{"formula": "ordered Cd₀.₅Zn₀.₅Se", "sg": "R3m, rhombohedral", "case": "(112̄0) surface, 6.2 Å film", "xc": "r²SCAN", "surface energy σ [J/m²]": 0.38}